Calculated properties

Crystal	Symmetry	Method	Remark	Result
trigonal AlSiCN	P3m1, #156	PBEsol on HSE06 bands + spin-orbit coupling	doubtful	hole mobility along the c axis at 300 K 22.53 cm²/(V s)
tetragonal YSc2InN4	I4/mmm, #139	PBEsol on HSE06 bands + spin-orbit coupling	-	hole mobility along the c axis at 300 K 1.963 cm²/(V s); longitudinal hole mobility μ_h (along the stress, T = 300 K) 138.4 cm²/(V s); μ_p (⊥ stress, avg., 300 K) 70.19 cm²/(V s)
tetragonal SnSi5	I-4m2, #119	PBEsol on HSE06 bands + spin-orbit coupling	doubtful	hole mobility along the c axis at 300 K 3886 cm²/(V s); longitudinal hole mobility μ_h (along the stress, T = 300 K) 3886 cm²/(V s)